Task: estimate the HSE06 result for Sn at the Zr position in ZrTa2NbN4 (P4mm, no. 99) (1 out of 4) (remark: doubtful: the cell isn't fully relaxed).
Answer: substitutional energy 6.87 eV